Simulation summary

Compound & Space group & Functional & Result \\
\hline
AlO6PaSr2 & P2_1/c & r2SCAN & mean Bader charge (Sr) 1.62 e; mean Bader charge (Al) 2.59 e; mean Bader charge (Pa) 2.85 e; mean Bader charge (O) -1.44 e \\
Ni3Zn5 & I4/mmm & r2SCAN & mean Bader charge (Ni) -0.26 e; mean Bader charge (Zn) 0.16 e \\
Ba7Fe(BO3)6 & R-3 & r2SCAN+U & mean Bader charge (Ba) 1.63 e; mean Bader charge (Fe) 2.00 e; mean Bader charge (B) 2.39 e; mean Bader charge (O) -1.54 e \\
Fe2I8Zr & C2/m & r2SCAN+U+rVV10 & mean Bader charge (Fe) 1.00 e; mean Bader charge (Zr) 2.03 e; mean Bader charge (I) -0.50 e \\
Al3Ba8 & P-1 & r2SCAN & mean Bader charge (Ba) 0.84 e; mean Bader charge (Al) -2.25 e \\
TaNbCTe2 & P3m1 & r2SCAN+rVV10 & mean Bader charge (Ta) 1.60 e; mean Bader charge (Nb) 1.44 e; mean Bader charge (C) -1.95 e; mean Bader charge (Te) -0.55 e \\
Ba4C4F2MgN8 & P2_1/c & r2SCAN & mean Bader charge (Ba) 1.62 e; mean Bader charge (Mg) 1.77 e; mean Bader charge (C) 1.64 e; mean Bader charge (N) -1.64 e; mean Bader charge (F) -0.85 e \\
La3Mg3Sc2 & Immm & r2SCAN & mean Bader charge (La) 0.49 e; mean Bader charge (Sc) 0.16 e; mean Bader charge (Mg) -0.60 e \\
RbLiBeTe2 & I-4m2 & r2SCAN+rVV10 & mean Bader charge (Rb) 0.80 e; mean Bader charge (Li) 0.86 e; mean Bader charge (Be) 1.51 e; mean Bader charge (Te) -1.58 e \\
Mn3Mo2Si & P6_3/mmc & r2SCAN & mean Bader charge (Mo) 0.30 e; mean Bader charge (Mn) 0.01 e; mean Bader charge (Si) -0.63 e \\
triclinic BiNiO3 & - & r2SCAN+U & mean Bader charge (Bi) 2.22 e; mean Bader charge (Ni) 1.32 e; mean Bader charge (O) -1.18 e \\
Ga2LuPd & Cmcm & r2SCAN & mean Bader charge (Lu) 1.64 e; mean Bader charge (Pd) -1.20 e; mean Bader charge (Ga) -0.22 e \\